Calculated properties

DFT-r2SCAN run on Al₅InSb₆ (P31m, no. 157) finished: lowest zone-center optical phonon frequency (negative if imaginary) = 46.68 cm^-1
optB88-vdW run on Ba₂TiSnO₆ (Amm2, no. 38), +2.4% uniaxial strain along [100] finished: electron effective mass = 0.35 m_e
DFT-PBEsol run on Dy₃AlN (Pm3̄m, no. 221) finished: cell volume per atom = 21.1 Å³/atom
EAM (force field) run on W3Mo (P2/m), -1.6% biaxial strain in the (100) plane finished: cell volume per atom = 15.6 Å³/atom
PET-OMat-S (machine-learned potential) run on CoFe (Pm3̄m, no. 221), +1% uniaxial strain along [111] finished: elastic strain energy = 1.042 meV/atom, σ_uniaxial (tensile > 0) = 2.872 GPa
DFT-r2SCAN run on Co₂SO₆ (P4₂/mnm, no. 136) finished: maximum local spin moment = 2.900 Bohr magnetons
DFT-PBEsol run on NaOH (Pbcm, no. 57), +1.5% biaxial strain in the (010) plane finished: electron effective mass = 0.43 m_e
PBE+D3 run on AlBNSb (P6̄m2, no. 187) finished: lowest zone-center optical phonon frequency (negative if imaginary) = -232.3 cm^-1
DFT-PBE run on Ba₂AgSi₃ (Fddd, no. 70) finished: longest Ba–X distance (X = first-shell neighbor) = 3.616 Å
HSEsol run on ordered Ga₀.₅Al₀.₅P (P3m1, no. 156), P3m1 order with 12% unlike pairs (remark: doubtful: it includes the strain energy of another functional's geometry) finished: energy per atom referenced to the P3m1-ordered phase with 38% unlike pairs = -1.278 meV/atom
AM05 run on TiPdGe (P6̄2m, no. 189) (remark: doubtful: it includes the strain energy of another functional's geometry) finished: formation energy from the elements = -0.73 eV atom⁻¹
DFT-PBEsol run on BaSrTi₂O₆ (R3m, no. 160), +1% biaxial strain in the (0001) plane finished: cell volume per atom = 12.5 Å³/atom
MACE-MPA-0 (machine-learned potential) run on CdSnO3 (R32) finished: elastic stiffness constant C44 = 45.94 GPa, Poisson's ratio (Hill) = 0.346, longitudinal sound speed in the polycrystalline material = 5.389 km/s, vt (polycrystal) = 2.612 km/s, elastic Debye temperature θD = 368.2 K; vs experiment: CdSnO3 (perovskite structure, Pnma): longitudinal speed of sound = 6.33 km/s (polycrystal), transverse speed of sound = 3.38 km/s (polycrystal)
GFN1-xTB (tight binding) run on WMoSSe₃ (P3m1, no. 156) finished: electron effective mass = 0.93 m_e
DFT-r2SCAN run on WCS (C2/m, no. 12), at 10 GPa finished: DOS within ~0.2 eV of EF = 0.350 states/eV per atom
DFT-PBEsol run on NbTi₃O₈ (C222, no. 21) finished: cell volume per atom = 11.8 Å³/atom